| Crystal | Symmetry | Functional | Elastic Debye temperature θD [K] |
|---|---|---|---|
| ordered CdS0.75Te0.25 | Cm, No. 8 | N12 | 203.6 |
| In3GaP3Sb | Cm, No. 8 | DFT (PBEsol) | 265.3 |
| Rh2ZnGe (rhodium zinc germanide) | P4/mmm, No. 123 | DFT (PBEsol) | 326.2 |
| BaCdCu | P-6m2 | DFT (PBEsol) | 139.5 |
| intermetallic Zr2WIn | P4/mmm, No. 123 | r2SCAN meta-GGA | 284.3 |
| intermetallic W3Ni2 | C2/m, No. 12 | r2SCAN meta-GGA | 368.6 |
| ZnInGaHfN4 | Pm | HSE06 hybrid DFT | 403.9 |
| Ba2MgS3 | P-3m1 | DFT (PBEsol) | 261.3 |